Simulation summary

We ran PET-OMat-S (machine-learned potential) on Ta2WRu (space group P4/mmm) (-1.5% uniaxial strain along [110]) and found that its elastic strain energy is 3.278 meV per atom and its σ<sub>uniaxial</sub> (tensile > 0) is -4.222 GPa. We ran LDA on 3C-silicon carbide (space group F-43m, #216) (under 5 GPa pressure) and found that its theoretical minimum direct band gap is 4.622 eV. Experiment gives SiC (cubic, F-43m) at ambient pressure a smallest direct gap of 6.0 eV (300 K). We ran PBE on GaInY<sub>2</sub>N<sub>4</sub> (space group P2/m, #10) and found that its CBM effective mass is 0.21 m_e. When zinc-blende gallium bismuthide is calculated with r2SCAN+D4, the volume per atom is 31.6 Å³ per atom. When a sheet of Ga<sub>4</sub>Te<sub>2</sub>SeS (in-plane ε<sub>xx</sub> = ε<sub>yy</sub> = -1.2%) is calculated with LDA, the ⟨d<sub>NN</sub>⟩ is 2.433 Å, the geometric thickness (center to center of the outermost atoms) is 5.170 Å, the distance from tellurium to the closest atom in its first coordination shell is 2.592 Å and the maximum first-shell bond length around tellurium is 2.621 Å. We ran PBEsol on titanium monosilicide (TiSi) (space group Cmmm, #65) (uniaxial [001] strain of +1.6%, laterally clamped) (remark: without LO-TO splitting) and found that its highest Γ-point phonon frequency is 347 1/cm. When Al<sub>4</sub>Sb<sub>3</sub>As (space group P-43m, #215) is calculated with LDA, the CBM effective mass is 0.17 m_e. We ran WC on Mg<sub>7</sub>Hf (space group Fm-3m, #225) and found that its mean density of states in a window of roughly ±0.2 eV centred on E<sub>F</sub> is 0.899 states/eV per atom. When Hf<sub>10</sub>V<sub>3</sub>Ge (space group P6<sub>3</sub>/mmc, #194) is calculated with PBE, the E<sub>f</sub> is -0.05 eV per atom. We ran PBE on Ca<sub>2</sub>ZrTiO<sub>6</sub> (space group P4/mmm, #123) and found that its volume per atom is 13.0 Å³ per atom. We ran LDA on GeSc2Te4 (space group R-3m) and found that its E<sub>f</sub> is -0.31 eV per atom. We ran HSE06 on a sheet of Ge<sub>2</sub>Sc<sub>2</sub>S<sub>5</sub> and found that its CBM depth below vacuum is 4.82 eV. We ran r²SCAN on a sheet of SnBi<sub>2</sub>Te<sub>4</sub> (remark: doubtful) and found that its theoretical minimum direct band gap is 1.133 eV. We ran PBE+D3(BJ) on Si<sub>2</sub>CO<sub>2</sub> (space group I-4m2, #119) and found that its volume per atom is 10.7 Å³ per atom. We ran PBE+D3(BJ) on cubic cesium lead tribromide (under uniaxial strain of -0.8% in the [111] direction) and found that its elastic strain energy is 0.112 meV per atom and its σ<sub>uniaxial</sub> (tensile > 0) is -0.106 GPa. We ran r²SCAN on rock-salt niobium monocarbide (space group Fm-3m, #225) and found that its a-axis length is 4.481 Å, its D<sub>calc</sub> is 7.744 g/cm^3 and its ⟨d<sub>NN</sub>⟩ is 2.241 Å. In the lab, it shows a = 4.461 Å (γ, fcc (rock-salt)) and a density of 7.76 g/cm³ (NaCl type). We ran MACE-MPA-0 (machine-learned potential) on La<sub>2</sub>ScTiO<sub>6</sub> (space group I4/m, #87) and found that its volume per atom is 12.8 Å³ per atom. When Sr<sub>2</sub>HgMoO<sub>6</sub> (space group Fm-3m, #225) (under 7.5 GPa pressure) is calculated with PET-MAD-S 1.6+D3(BJ) (machine-learned potential), the volume per atom is 13.6 Å³ per atom. We ran PET-MAD-S 1.6+D3(BJ) (machine-learned potential) on Sb₂SSeTe (space group R3m) and found that its bulk modulus K is 29 GPa. We ran PBE on CeOTe (space group P3m1) (-1.6% biaxial strain in the (11-20) plane) and found that its volume per atom is 24.9 Å³ per atom. We ran LDA (VWN)+SOC on α-Sn (space group Fd-3m) (+0.8% uniaxial strain along [001]) and found that its mean density of states in a window of roughly ±0.2 eV centred on E<sub>F</sub> is 0.106 states/eV per atom. We ran GW (G0W0@PBE) on Ge<sub>5</sub>Si<sub>3</sub> (space group P3m1, #156) (under uniaxial strain of -1.2% in the [0001] direction) (remark: doubtful: the step to a band edge, which was taken from another method's bands, may not hold here) and found that its theoretical minimum direct band gap is 0.785 eV. When magnesium metasilicate (MgSiO<sub>3</sub>) (space group R32, #155) is calculated with rigid-ion Morse (force field), the bulk modulus K is 215 GPa. Measurements on MgSiO3 (perovskite) find a bulk modulus of 264 GPa (single crystal, adiabatic, aggregate average, Brillouin spectroscopy). We ran r²SCAN on yttrium orthoaluminate (YAlO<sub>3</sub>) (space group R-3, #148) (remark: doubtful) and found that its CBM effective mass is 2.12 m_e. We ran PBE on Fe<sub>3</sub>PtNi<sub>3</sub> (space group R3m, #160) (biaxial ε<sub>∥</sub> = -2.4%, (0001) plane) and found that its mean density of states in a window of roughly ±0.2 eV centred on E<sub>F</sub> is 0.878 states/eV per atom, its spin polarization near the Fermi level is -60.36 %, its largest single-site spin moment (m<sub>max</sub>) is 2.710 Bohr magnetons and its average in-plane normal stress (+ tensile, − compressive) is -10.86 GPa. When stannic oxide (SnO<sub>2</sub>) (space group P6<sub>3</sub>mc, #186) (biaxial ε<sub>∥</sub> = +3%, (0001) plane) is calculated with PBE+D3, the theoretical minimum direct band gap is 0.402 eV. Measurements on SnO2 (P42/mnm) find a band gap of 3.5 eV (n-type electrode). When Mg<sub>2</sub>SnGeO<sub>6</sub> (space group R3, #146) (biaxial ε<sub>∥</sub> = +0.5%, (0001) plane) is calculated with PBE, the orientationally averaged effective hole mass (harmonic average) is 2.012 m_e, the elastic strain energy is 0.525 meV per atom and the average in-plane normal stress (+ tensile, − compressive) is 1.853 GPa. We ran PBE+D3(BJ) on Cd3Se2Te (space group P-3m1) and found that its E<sub>f</sub> is -0.41 eV per atom. When Hf<sub>3</sub>Zr<sub>2</sub>C<sub>2</sub>N<sub>3</sub> (space group Cm, #8) (biaxial ε<sub>∥</sub> = +3%, (100) plane) is calculated with PBE, the volume per atom is 12.8 Å³ per atom. We ran LDA on cobalt monoboride (CoB) (space group Pnma, #62) (uniaxial [100] strain of -3.6%, laterally clamped) and found that its theoretical band gap E<sub>g</sub> is 0.00 eV. In the lab, unstrained CoB (Pnma) shows a band gap of 0 eV (a metal, no gap). We ran vdW-DF-C09 on Ba<sub>2</sub>SO (space group P4/mmm, #123) and found that its theoretical minimum direct band gap is 1.587 eV. We ran PBE+D3(BJ) on LiSbNF (space group R3m, #160) and found that its volume per atom is 14.2 Å³ per atom.